{"compound": "an extra V atom in amorphous MoN", "system": "relaxed from the largest voids, mean over sites", "method": "RPBE on r2SCAN geometries", "remark": "the same calculation in r2SCAN missed its lab check; a learned potential made the glass; single hops understate the barrier to diffusion", "lowest single-hop migration barrier [eV]": 1.11, "solution energy at the transition state of the lowest-barrier hop (bulk V reference) [eV]": 0.36}
{"compound": "an extra Au atom in amorphous Ta39Al14N47", "system": "relaxed from the largest voids, mean over sites", "method": "DFT-r2SCAN", "remark": "this method missed its lab check; a learned potential made the glass; single hops understate the barrier to diffusion", "lowest single-hop migration barrier [eV]": 1.52, "solution energy at the transition state of the lowest-barrier hop (bulk Au reference) [eV]": 3.47}
{"compound": "an extra Na atom in amorphous W64B20N16", "system": "relaxed from the largest voids, mean over sites", "method": "PBEsol on r2SCAN geometries", "remark": "the same calculation in r2SCAN missed its lab check; a learned potential made the glass; single hops understate the barrier to diffusion", "lowest single-hop migration barrier [eV]": 1.59, "solution energy at the transition state of the lowest-barrier hop (bulk Na reference) [eV]": 4.27}
{"compound": "single interstitial Hf atom in a-Ru46W28N26", "system": "optimized from starting points in the largest free-volume pockets, avg. over sites", "method": "DFT-r2SCAN", "remark": "this method missed its lab check; a learned potential made the glass; single hops understate the barrier to diffusion", "lowest single-hop migration barrier [eV]": 1.77, "solution energy at the transition state of the lowest-barrier hop (bulk Hf reference) [eV]": -0.29}
{"compound": "an extra W atom in amorphous Ru46W28N26", "system": "relaxed from the largest voids, mean over sites", "method": "DFT-r2SCAN", "remark": "this method missed its lab check; a learned potential made the glass; single hops understate the barrier to diffusion", "lowest single-hop migration barrier [eV]": 1.65, "solution energy at the transition state of the lowest-barrier hop (bulk W reference) [eV]": 1.99}
{"compound": "single interstitial Nb atom in a-Ir45Ta55", "system": "optimized from starting points in the largest free-volume pockets, avg. over sites", "method": "RPBE on r2SCAN geometries", "remark": "the same calculation in r2SCAN missed its lab check; a learned potential made the glass; single hops understate the barrier to diffusion", "lowest single-hop migration barrier [eV]": 1.82}
{"compound": "an extra Y atom in amorphous Ta39Al14N47", "system": "relaxed from the largest voids, mean over sites", "method": "DFT-r2SCAN", "remark": "this method missed its lab check; a learned potential made the glass; other atoms move most in some hops; single hops understate the barrier to diffusion", "lowest single-hop migration barrier [eV]": 1.98, "solution energy at the transition state of the lowest-barrier hop (bulk Y reference) [eV]": 1.51}
{"compound": "single interstitial Pt atom in a-Ni50Ta50", "system": "optimized from starting points in the largest free-volume pockets, avg. over sites", "method": "RPBE on r2SCAN geometries", "remark": "the same calculation in r2SCAN missed its lab check; a learned potential made the glass; single hops understate the barrier to diffusion", "lowest single-hop migration barrier [eV]": 1.55}
{"compound": "single interstitial Zr atom in a-W50Si20N30", "system": "optimized from starting points in the largest free-volume pockets, avg. over sites", "method": "PBEsol on r2SCAN geometries", "remark": "the same calculation in r2SCAN missed its lab check; a learned potential made the glass; single hops understate the barrier to diffusion", "lowest single-hop migration barrier [eV]": 2.36, "solution energy at the transition state of the lowest-barrier hop (bulk Zr reference) [eV]": 0.87}
{"compound": "an extra Sb atom in amorphous Ti37Al27C36", "system": "relaxed from the largest voids, mean over sites", "method": "PBEsol on r2SCAN geometries", "remark": "the same calculation in r2SCAN missed its lab check; a learned potential made the glass; other atoms move most in some hops; single hops understate the barrier to diffusion", "lowest single-hop migration barrier [eV]": 1.80}
{"compound": "single interstitial Re atom in a-Ru80P20", "system": "optimized from starting points in the largest free-volume pockets, avg. over sites", "method": "RPBE on r2SCAN geometries", "remark": "the same calculation in r2SCAN missed its lab check; a learned potential made the glass; single hops understate the barrier to diffusion", "lowest single-hop migration barrier [eV]": 1.15}
{"compound": "an extra P atom in amorphous Ni60Nb40", "system": "relaxed from the largest voids, mean over sites", "method": "RPBE on r2SCAN geometries", "remark": "the same calculation in r2SCAN missed its lab check; a learned potential made the glass; single hops understate the barrier to diffusion", "lowest single-hop migration barrier [eV]": 0.99}
{"compound": "single interstitial K atom in a-Ru46W28N26", "system": "optimized from starting points in the largest free-volume pockets, avg. over sites", "method": "PBEsol on r2SCAN geometries", "remark": "the same calculation in r2SCAN missed its lab check; a learned potential made the glass; single hops understate the barrier to diffusion", "lowest single-hop migration barrier [eV]": 3.25, "solution energy at the transition state of the lowest-barrier hop (bulk K reference) [eV]": 4.69}
{"compound": "single interstitial In atom in a-Ta4N5", "system": "optimized from starting points in the largest free-volume pockets, avg. over sites", "method": "PBEsol on r2SCAN geometries", "remark": "the same calculation in r2SCAN missed its lab check; a learned potential made the glass; other atoms move most in some hops; single hops understate the barrier to diffusion", "lowest single-hop migration barrier [eV]": 1.54}
{"compound": "single interstitial Ga atom in a-Ru50Ti50", "system": "optimized from starting points in the largest free-volume pockets, avg. over sites", "method": "PBEsol on r2SCAN geometries", "remark": "the same calculation in r2SCAN missed its lab check; a learned potential made the glass; single hops understate the barrier to diffusion", "lowest single-hop migration barrier [eV]": 1.29}
{"compound": "single interstitial Sb atom in a-ZrB2", "system": "optimized from starting points in the largest free-volume pockets, avg. over sites", "method": "PBEsol on r2SCAN geometries", "remark": "the same calculation in r2SCAN missed its lab check; a learned potential made the glass; some hops end in hardly any well; single hops understate the barrier to diffusion", "lowest single-hop migration barrier [eV]": 2.72, "solution energy at the transition state of the lowest-barrier hop (bulk Sb reference) [eV]": 4.57}